Computed values

Crystal, Symmetry, Case, experiment, Method, Result
Mg4Rh3Ag, "R-3m, no. 166", -, -, r²SCAN, density 6.96 g/cm³; energy above competing phases 3 meV/atom; cohesive energy 3.70 eV/atom; states at Fermi level 0.37 per eV per atom
SmCrTeO6, "P-31c, no. 163", -, -, r²SCAN+U, density 6.17 g/cm³; energy above competing phases -15 meV/atom
ScFeCo2, "R-3m, no. 166", -, -, revTPSS, density 6.95 g/cm³; states at Fermi level 0.80 per eV per atom
BaAu3Sb, Cmcm, -, -, r²SCAN, density 11.03 g/cm³; energy above competing phases 29 meV/atom; cohesive energy 3.59 eV/atom; states at Fermi level 0.29 per eV per atom
GdHfF7, P21, -, -, r²SCAN+rVV10, density 5.62 g/cm³; energy above competing phases 47 meV/atom; cohesive energy 6.14 eV/atom
InSiTe3, "R-3, no. 148", -, -, rev-vdW-DF2, density 5.59 g/cm³; energy above competing phases -42 meV/atom
Ba2SrO3, "P-3m1, no. 164", -, -, r²SCAN+rVV10, density 5.79 g/cm³; energy above competing phases 20 meV/atom; cohesive energy 5.37 eV/atom
Sc7Ge2Te2, "Imm2, no. 44", -, -, r²SCAN, density 4.81 g/cm³; energy above competing phases 41 meV/atom; cohesive energy 4.59 eV/atom; states at Fermi level 0.57 per eV per atom
SrTi(BO3)2, "R-3, no. 148", -, -, r²SCAN, density 3.73 g/cm³; energy above competing phases 2 meV/atom; cohesive energy 6.61 eV/atom
Mn5Ge, "Cmmm, no. 65", non-spin-polarized, -, r²SCAN, density 8.75 g/cm³; cohesive energy 2.87 eV/atom; states at Fermi level 1.899 per eV per atom
Sr3Ni2O6, "I4/mmm, no. 139", -, -, r²SCAN, density 5.51 g/cm³; energy above competing phases 38 meV/atom; cohesive energy 5.05 eV/atom; states at Fermi level 0.22 per eV per atom
Cu2GaAlSe4, I-4, -, -, r²SCAN, density 5.16 g/cm³; energy above competing phases 1 meV/atom; cohesive energy 3.70 eV/atom
Li2CdO2, "P-3m1, no. 164", -, -, r²SCAN, density 5.21 g/cm³; energy above competing phases -1 meV/atom; cohesive energy 3.67 eV/atom
NaBeAsO4, I-4, -, -, r²SCAN+rVV10, density 3.42 g/cm³; energy above competing phases -47 meV/atom; cohesive energy 4.90 eV/atom
FeCoPt2, "P4/mmm, no. 123", -, -, r²SCAN, density 15.38 g/cm³; energy above competing phases 54 meV/atom; cohesive energy 5.43 eV/atom; states at Fermi level 0.65 per eV per atom
TaCoB2, "Pnma, no. 62", -, -, r²SCAN, density 11.56 g/cm³; energy above competing phases 18 meV/atom; cohesive energy 6.88 eV/atom; states at Fermi level 0.33 per eV per atom
AcIr, "Cmcm, no. 63", -, -, r²SCAN, density 13.21 g/cm³; energy above competing phases 18 meV/atom; cohesive energy 5.96 eV/atom; states at Fermi level 0.30 per eV per atom
thortveitite-type magnesium diarsenate, -, -, "density 4.004 g/cm³ (thortveitite type, X-ray density)", r²SCAN, density 3.97 g/cm³; energy above competing phases -3 meV/atom; cohesive energy 4.69 eV/atom
silver(I) hexafluorophosphate, "Fm-3m, no. 225", -, -, r²SCAN, density 3.11 g/cm³; energy above competing phases 34 meV/atom; cohesive energy 3.86 eV/atom
SrV3O9, "C222_1, no. 20", -, -, r²SCAN+U, density 2.89 g/cm³; energy above competing phases 122 meV/atom
GeH3Cl, Cmc21, -, -, rev-vdW-DF2, density 2.29 g/cm³; energy above competing phases 86 meV/atom
Na2MgH4, "I4/mmm, no. 139", -, -, r²SCAN+rVV10, density 1.46 g/cm³; energy above competing phases 18 meV/atom; cohesive energy 2.22 eV/atom
Sc2PtSn, "P2_1/m, no. 11", -, -, r²SCAN+rVV10, density 8.14 g/cm³; energy above competing phases -17 meV/atom; cohesive energy 5.53 eV/atom; states at Fermi level 0.20 per eV per atom
orthorhombic BaSi2, Pnma, -, density 3.68 g/cm³ (orthorhombic BaSi2 type), r²SCAN, density 3.63 g/cm³; energy above competing phases -30 meV/atom; cohesive energy 4.25 eV/atom
LiTCB, "P-43m, no. 215", -, "density 1.228 g/cm³ (cubic, calculated from X-ray cell)", r²SCAN, density 1.22 g/cm³; energy above competing phases 445 meV/atom; cohesive energy 5.76 eV/atom
TiS, P63/mmc, -, density 4.46 g/cm³, GGA-PBEsol, density 4.65 g/cm³; energy above competing phases 50 meV/atom; states at Fermi level 0.64 per eV per atom
Ba2CuF6, "Cmce, no. 64", -, -, r²SCAN+U+rVV10, density 5.63 g/cm³; energy above competing phases -21 meV/atom
L21 Cu2MnAl, -, -, "density 6.55 g/cm³ (bcc, 298 K)", r²SCAN, density 6.74 g/cm³; energy above competing phases -5 meV/atom; cohesive energy 3.88 eV/atom; states at Fermi level 0.30 per eV per atom
orthorhombic magnesium germanium nitride, -, -, "density 4.41 g/cm³ (X-ray density, X-ray powder diffraction)", r²SCAN+rVV10, density 4.44 g/cm³; energy above competing phases -261 meV/atom; cohesive energy 4.65 eV/atom
CoNb3S6, "P6_322, no. 182", -, density 5.14 g/cm³ (X-ray), r²SCAN, density 5.04 g/cm³; energy above competing phases -14 meV/atom; cohesive energy 5.38 eV/atom; states at Fermi level 0.37 per eV per atom
LiBaAgAs2, I-4m2, -, -, r²SCAN, density 5.87 g/cm³; energy above competing phases -16 meV/atom; cohesive energy 3.27 eV/atom; states at Fermi level 0.11 per eV per atom
Ba2O(OH)2, "C2/m, no. 12", -, -, r²SCAN, density 5.02 g/cm³; energy above competing phases 19 meV/atom; cohesive energy 4.62 eV/atom